First-principles data

r2SCAN with the gap of HSE06, with independent particles run on LaO6RuSrZn in P21 finished: film's extinction coefficient k at 365 nm = 0.39, film's refractive index n at 365 nm = 2.69
r2SCAN+U with the gap of HSE06, with independent particles run on CsCrV2O7 in P2/c finished: film's extinction coefficient k at 365 nm = 0.10, film's refractive index n at 365 nm = 2.47
r2SCAN, with independent particles run on Ho2LaS4 in Cmcm finished: film's extinction coefficient k at 365 nm = 0.09, film's refractive index n at 365 nm = 2.83
r2SCAN, with independent particles run on AgFe3 in Pm-3m finished: film's extinction coefficient k at 365 nm = 2.82, film's refractive index n at 365 nm = 1.88
r2SCAN+U with the gap of HSE06, with independent particles run on MoO3Y in Pnma finished: film's extinction coefficient k at 365 nm = 0.22, film's refractive index n at 365 nm = 2.66
r2SCAN, with independent particles run on Cu3Pt2Tb in P6/mmm finished: film's extinction coefficient k at 365 nm = 2.57, film's refractive index n at 365 nm = 1.80
r2SCAN, with independent particles run on GaLiMg6 in Amm2 finished: film's extinction coefficient k at 365 nm = 3.35, film's refractive index n at 365 nm = 0.49
r2SCAN, with independent particles run on Ag2Ga9Mg3 in Immm finished: film's extinction coefficient k at 365 nm = 4.22, film's refractive index n at 365 nm = 1.39